CrGa₄ (space group Im3̄m); DFT-r2SCAN; net magnetization: 0.00 μB/atom
aluminum orthotantalate (space group C2/m); DFT-r2SCAN; net magnetization: 0.00 μB/atom
HoNiC (space group P4₂/mmc); DFT-r2SCAN (remark: 4f moments left out); net magnetization: 0.00 μB/atom
HgU₂O₇ (space group C2/m); r2SCAN+rVV10; net magnetization: 0.00 μB/atom
LaPt2Al2 (space group P4/nmm); DFT-r2SCAN; net magnetization: 0.00 μB/atom
KPbZrF₇ (space group Cmcm); DFT-r2SCAN; net magnetization: 0.00 μB/atom
PaCo₃ (space group Pm3̄m); DFT-r2SCAN; net magnetization: 0.37 μB/atom
AgCuI₂ (space group P3̄m1); HSE06+D3; net magnetization: 0.00 μB/atom
perovskite gadolinium orthogallate; DFT-r2SCAN; net magnetization: 0.00 μB/atom
Na₂SrCaAs₂ (space group P4/nmm); r2SCAN+rVV10; net magnetization: 0.00 μB/atom
TlBi2O2Cl5 (space group C2/m); HSE06+D3; net magnetization: 0.00 μB/atom
CdBeSiSe₄ (space group I4̄); DFT-r2SCAN; net magnetization: 0.00 μB/atom
CeTh₂O₆ (space group P3̄m1); DFT-PBEsol; net magnetization: 0.00 μB/atom
hcp elemental cadmium; r2SCAN+rVV10; net magnetization: 0.00 μB/atom
V4CuGe3 (space group I4/mcm); DFT (LDA); net magnetization: 0.00 μB/atom
Li₂BaSrSb₂ (space group Pmn2₁); r2SCAN+rVV10; net magnetization: 0.00 μB/atom
Bi2MnO6 (space group P312); r2SCAN+U; net magnetization: 0.00 μB/atom
Cd(OH)2·2H2O (space group C2/m); r2SCAN+rVV10; net magnetization: 0.00 μB/atom
AcInSi (space group P6̄m2); DFT-r2SCAN; net magnetization: 0.00 μB/atom
CsSbO₃ (space group R3̄); rev-vdW-DF2; net magnetization: 0.00 μB/atom
CsLa₆Bi₃ (space group I4/mmm); DFT-PBE; net magnetization: 0.00 μB/atom
PtSe (space group R3̄m); r2SCAN+rVV10; net magnetization: 0.00 μB/atom
Sr2BN2Br (space group R-3m); DFT-r2SCAN; net magnetization: 0.00 μB/atom
L11 PtCu (space group R-3m); DFT-r2SCAN; net magnetization: 0.00 μB/atom